First-principles data

crystal, symmetry, functional, result
Ag₂Cr₂GeS₆, C2/m, DFT-r2SCAN, Ag-site Vzz -20.6 ×10²¹ V/m²; asymmetry parameter of the electric field gradient at Ag 0.04; Cr-site Vzz 1.40 ×10²¹ V/m²; asymmetry parameter of the electric field gradient at Cr 0.28; absolute value of the nuclear quadrupole coupling constant of chromium 5.09 MHz; highest-frequency Cr NQR line 2.58 MHz
C9H18ClN, P21, r²SCAN+rVV10, N-site Vzz -3.07 ×10²¹ V/m²; asymmetry parameter of the electric field gradient at N 0.04; absolute value of the nuclear quadrupole coupling constant of nitrogen 1.52 MHz; highest-frequency N NQR line 1.15 MHz; Cl-site Vzz 3.12 ×10²¹ V/m²; asymmetry parameter of the electric field gradient at Cl 0.21